Calculated properties

L12 TiPd3 in Pm-3m, +0.75% biaxial strain in the (111) plane / AM05 / mean Fermi velocity: 1.942 10⁵ m/s
MgSn2P2 in Cmc21 / DFT (PBEsol) / bulk modulus: 43 GPa
Mg3CdTe4 in P-43m / DFT (r2SCAN) / mean electronic relative permittivity: 5.484 / long-wavelength refractive index (mean over directions): 2.342 / birefringence (extraordinary less ordinary index): 0.000
body-centered cubic sodium, -0.75% (111) biaxial strain / DFT (PBEsol) / resistivity times mean free path, ρλ (in the basal plane): 13.87 10⁻¹⁶ Ω m² / resistivity times mean free path, ρλ (along c): 13.86 10⁻¹⁶ Ω m² / mean in-plane stress, positive in tension: -0.105 GPa
LiTlS in P3m1 / PET-OMat-S (machine-learned potential) (remark: without LO-TO splitting) / highest zone-center phonon: 366 cm⁻¹
NbV5 in C2/m / hybrid DFT (HSE06) / computed band gap: 0.0 eV
Y2ZnIn in P4/mmm, +1.2% uniaxial deformation along [001] / DFT (r2SCAN) (remark: without LO-TO splitting) / highest zone-center phonon: 152 cm⁻¹
La3O4I in P4/mmm / PET-MAD-S 1.6 (machine-learned potential) / shear modulus (Hill average): 35.32 GPa / Young's modulus (Hill average): 89.71 GPa / elastic constant C11: 133.3 GPa / elastic constant C12: 50.67 GPa / elastic constant C13: 29.25 GPa / elastic constant C33: 107.7 GPa